DFT results

compound  space group  case  method  remark  result
amorphous In-Ga oxide (In:Ga = 2:1)  -  In atom (bonded to 6 O at 2.10 to 2.30 Å), defect-free, quenched sample 8  LAK on r2SCAN geometries  such values missed their lab check, which had only other elements; a learned potential made the glass  ¹¹⁵In NQCC (C_Q) 228 MHz
α-cristobalite SiO2(101) surface with a coverage of 4.9 Cl/nm²  -  etch step (*O)2SiCl2 + HF(g) → (*O)SiCl2F + *OH (HF breaking the Si-O back bond; once the site has reacted with 1 HCl), supercell cross-section 1.63 nm²  r2SCAN+rVV10  this method missed its lab check on barriers  activation barrier relative to the adsorbed reactants 1.36 eV; transition state energy ETS referenced to the free reactants 1.08 eV; activation energy of the reverse reaction 0.88 eV; overall activation energy (maximum energy increase from any state to any subsequent state) 1.36 eV
fluorine-passivated Si0.5Ge0.5(100)-2×1 surface with a single F bonded to every dimer atom  -  etch step (*Si)GeF3 + HF(g) → *SiH + GeF4(g) (HF breaking the last Ge-Si back bond; once the site has reacted with 2 F2), at the Ge that starts bonded to F at 1.70, F at 1.76, F at 1.76, F at 2.27 and Si at 2.37 Å, whose 2.37 Å bond breaks, 1.22 nm² cell  HSE06-D3(BJ)//r2SCAN+rVV10  not checked against measurements; one random arrangement of the alloy  reactant adsorption energy (negative if bound) -0.26 eV
T-phase (P42/nmc) Hf0.5Zr0.5O2 (100) film with 8 layers of metal ions and vacuum on both sides  -  clean (1×2) surface unit cell, Hf planes alternating with Zr planes, indexed to a 3.6 × 3.6 × 5.2 Å bulk cell  r2SCAN+rVV10  not checked against measurements; it may have no barrier to the lower form; only metastable  avg. cation Bader charge, cation layer no. 1 from higher-vacuum-level surface 2.61 e; avg. cation Bader charge, cation layer no. 2 from higher-vacuum-level surface 2.65 e; avg. cation Bader charge, cation layer no. 3 from higher-vacuum-level surface 2.68 e; avg. cation Bader charge, cation layer no. 4 from higher-vacuum-level surface 2.67 e; avg. cation Bader charge, cation layer no. 5 from higher-vacuum-level surface 2.68 e; avg. cation Bader charge, cation layer no. 6 from higher-vacuum-level surface 2.67 e
6-atom zinc cluster on oxygen-covered Ru(0001) (1/4 monolayer, hcp hollows, 2×2)  -  -  r2SCAN+rVV10  the slab's magnetism may be an artefact; this method missed its lab check; reactions weren't searched for, so a lower one may exist  energy of the surface-bond-breaking configuration relative to the lowest-energy intact configuration -0.70 eV
reaction Mo(acac)3* → Mo(CH3C(O)CC(CH3)O)(acac)2* + H* on Mo(110) precovered with 1.1 acac per nm²  -  1.75 nm² cell, acac: acetylacetonate  r2SCAN+rVV10//rev-vdW-DF2  the same calculation in rev-vdW-DF2 missed its lab check on clean surfaces' barriers; the layer rearranges into a higher form than its reference, and a lower one may exist; the search may have missed a lower arrangement of the layer  transition-state energy relative to the adsorbed reactant 0.36 eV; saddle-point energy with respect to the gaseous reactant -6.00 eV; ΔEa,app (covered − clean), with gas-phase reference states 0.40 eV
non-crystalline In-Ga oxide of metal composition In:Ga = 3:1  -  In atom (bonded to 6 O; 3.09 Å from the defect) at interstitial H (charge -1; as H on metal; nearest metals In at 1.8 Å, In at 1.9 Å, In at 3.0 Å, In at 3.1 Å and In at 3.1 Å)  HSE06 on r2SCAN geometries  such values missed their lab check, which had only other elements; a learned potential made the glass; usually not the lowest form at this charge  ¹¹⁵In NQCC (C_Q) 320 MHz
clean (110) surface of tungsten  -  C atom (in C8H10O2Ru; bonded to 3 H and C; one of 2 alike) of the adsorbed product of the step Ru(dmbd)(CO)3 → Ru(dmbd)(CO)2* + CO* (dmbd = 2,3-dimethylbutadiene), at a coverage of 0.88/nm²  PBEsol ΔSCF on r2SCAN+rVV10 geometries  not checked against measurements; the product may have lower forms  core-level C 1s binding-energy shift (relative to C bonded to 3 H and C in gaseous Ru(dmbd)(CO)3, after adding the adsorbate-free surface's work function) -1.48 eV
BN  F-43m  (111) surface, 18.8 Å slab, with a stepped cut in a cell of 5.11 × 5.11 Å at 60°, on one of the slab's two faces, for the B atom 1.75 Å below the outermost atom  r²SCAN  may depend on the slab's thickness; the slab has begun to turn into another phase  net Bader charge 2.23 e; minimum B-N distance 1.562 Å
monoclinic zirconium dioxide  P21/c, monoclinic  Co at the Zr position, charge 0, spin 5/2, about C1 symmetry, nucleus: O with 1 Co at 2.14 Å and 2 Zr at 2.26 to 2.29 Å, 2.14 Å from the atom with the most spin  HSE  -  ¹⁷O isotropic hyperfine coupling constant -18.0 MHz; electron–nuclear dipolar coupling constant T for ¹⁷O (A∥ = A_iso + 2T) -24.3 MHz; ¹⁷O CQ -14.4 MHz; nuclear quadrupole coupling asymmetry η 0.25; integrated spin magnetization in the atom's Voronoi volume 0.936 electrons; atomic s spin population ρs (PAW sphere) 0.017 electrons
Al(CH3)3 adsorbed on Al-terminated Al3Ta(110) precovered with 8.6 Cl per nm²  -  cell cross-section 1.4 nm^2  optB88-vdW//rev-vdW-DF2  the same calculation in rev-vdW-DF2 missed its lab check on clean surfaces; the surface itself rearranges; the layer rearranges into a lower form than its reference; an adsorbed state may be short-lived; the layer has a lower arrangement that the search missed; may include a further rebuilding of the surface; it binds differently on the clean surface  adsorption energy difference from the bare surface (positive if weaker) 0.43 eV
diplatinum silicide  I4/mmm, tetragonal  suspended (101)-oriented film, 0.33 nm in thickness,, slab of 3 atomic planes cleaved to leave Pt 0.82 Å above the underlying Si plane on each face, conduction along [1-1-1] at 300 K  PBEsol + non-self-consistent spin-orbit coupling on rescaled r2SCAN geometries  not checked against measurements  ballistic conductance normalised to width 3.42 G₀/nm; ballistic conductance per unit cross-sectional area 0.807 ×10¹⁵ S/m²; (G_bal/A)/(G_bal/A)_bulk 1.07; ratio of electrical conductivity to that of the bulk for a common constant relaxation time 0.727
the reaction cyclo[CH2CH2CHCHCH]* → CpH* + H* on Mo/Si-terminated tetragonal MoSi2(110)  -  -  optB88-vdW//rev-vdW-DF2  the same calculation in rev-vdW-DF2 missed its lab check  transition-state energy relative to the adsorbed reactant 0.48 eV
hydroxylated anatase TiO2(001), with 4.7 terminal OH per nm²  -  C atom (in C8H19O3Ti; bonded to O and 3 C; one of 2 alike) of the adsorbed product of the step O-Ti(OtBu)3* + H2O → O-Ti(OH)(OtBu)2* + tBuOH (earlier: Ti(OtBu)4 binds at O-H and loses OtBu as tBuOH), coverage 0.78 per nm²  r2SCAN+rVV10  the real surface's full reconstruction is left out; the product may have lower forms  r(C-O) 1.43 Å; minimum C–C bond length 1.52 Å; longest C–C bond 1.53 Å; vertical distance above the highest heavy atom of the adsorbate-free surface 3.1 Å
beta-silicon nitride  P63/m, hexagonal  defect pair of Al at the Si position and a N vacancy defect, nitrogen site having 3 silicon neighbours, mean distance 1.73 Å, excess of spin-up over spin-down worth 0 μB at charge 0 and 1 μB at charge -1  DD-r2SCAN  such barriers missed their lab check, and real ones can be far lower  nonradiative electron capture barrier in the Marcus approximation, charge state 0 before capture 0.64 eV; Marcus barrier for hole capture in charge state -1 1.88 eV
step in which adsorbed Rh(CH2CHCH2)2 and adsorbed O react to give adsorbed Rh(CH2CHCH2)(CH2CHCH) and adsorbed OH on Rh(100)  -  -  rev-vdW-DF2  -  C–H distance in the transition state, breaking bond 1.34 Å; H···O distance in the TS geometry (bond making) 1.31 Å; magnitude of the TS imaginary frequency with the slab atoms held fixed 1418 cm-1; q_Bader(ads) at the TS -0.77 e; zero-point energy contribution to the forward activation barrier -0.10 eV
a regular Si-Si bond with added H and NH2 near the interface of nitrided SiO2 on Si(001)  -  1.2 Å into the Si from interface 1  r²SCAN  one site in one model; a lower structure may be missing; not checked against measurements  binding energy (positive if bound) relative to a free H atom and a free NH2 radical (charge 0 before and after) 4.79 eV; binding energy (positive if bound) relative to a free H atom and a free NH2 radical (Fermi level at the VBM of Si) 4.79 eV; binding energy (positive if bound) relative to a free H atom and a free NH2 radical (Fermi level at mid-gap of Si) 4.79 eV; binding energy (positive if bound) relative to a free H atom and a free NH2 radical (Fermi level at the CBM of Si) 4.79 eV
[Ce(C2O4)(H2O)7]+ in water  -  capped square antiprismatic, doublet, ligand bound by 2 carboxyl O; ligand, in any protonation state: oxalate  B3LYP-D4/C-PCM with no outer waters  -  shortest Ce–O(carboxyl) bond length 2.449 Å; d_max(Ce–O_carboxyl) 2.495 Å; length of the shortest Ce–OH₂ bond 2.617 Å; max. cerium–water bond length r(Ce–Ow) 2.641 Å
additional vanadium atom in the amorphous W39Si23N38 matrix  -  atom relaxed after insertion at the largest voids, unweighted mean over sites  PBEsol on r2SCAN geometries  the same calculation in r2SCAN missed its lab check; a learned potential made the glass; the glass settled further at some sites; single hops understate the barrier to diffusion  lowest hopping barrier (single jump) 1.64 eV; saddle-point solution energy of the lowest-barrier hop vs. bulk V 0.86 eV
silicon carbodiimide nitride  Aea2, orthorhombic  Ta at the C position  HSE  a further charge may be stable; this method missed its lab check  highest thermodynamically stable charge state 2 e
germanium  -  defect pair of a substitutional Ga impurity and a lattice vacancy, at the measured lattice, charge 0, spin 1/2, about Cs symmetry, nucleus: Ge with 3 Ge at 2.48 to 2.53 Å, 3.58 Å from the atom with the most spin, mean of 2 alike  DD-PBE0 on HSE06 geometries  sensitive to the k-mesh  integrated spin magnetization in the atom's Voronoi volume 0.041 electrons
bare α-Al2O3(1-102)  -  surface Al atom (bonded to 5 O, and to O of the adsorbate; 0.2 Å below the adsorbate-free surface's top heavy atom; one of 2 alike) beside reacted acetic acid (split into C2H3O2 (on Al) and H (on O)), coverage 0.82 per nm²  r2SCAN ΔSCF on r2SCAN+rVV10 geometries  other products may be lower  XPS chemical shift of Al 2p3/2 from the substrate component 0.15 eV; Al 2p3/2 initial-state shift vs. the substrate line -0.06 eV; final-state contribution to the Al 2p3/2 core-level shift relative to the substrate peak 0.21 eV
non-crystalline HfO2 carrying 6.7 OH per nm² of surface  -  Cl atom (in AlCl2; bonded to Al) of the adsorbed product of the step O-H* + AlCl3 → O-AlCl2* + HCl, at a coverage of 0.84/nm²  r2SCAN ΔSCF on r2SCAN+rVV10 geometries  not checked against measurements; one small patch, and a learned potential made the glass; the product may have lower forms  ΔBE(Cl 2p3/2) vs. Cl bonded to Al in AlCl3(g) -2.94 eV; initial-state term of ΔEB(Cl 2p3/2) relative to Cl attached to Al in AlCl3 gas -2.07 eV; Cl 2p3/2 core-level shift minus its initial-state part, relative to Cl bonded to Al in gas-phase AlCl3 -0.87 eV
H/Si(001)-(2×1) (fully covered apart from the reacting sites)  -  band of the umbrella of CH3 bonded to Si (one mode per cell) at the reacting site after the step SiH3CH3(g) → SiH3* + CH3* (at the two atoms of one dimer (bare Si and bare Ge)), supercell cross-section 2.4 nm²  r2SCAN+rVV10  not checked against measurements; the product may have lower forms  integrated IR absorption intensity per cell, polarised along the surface normal 6.8 km/mol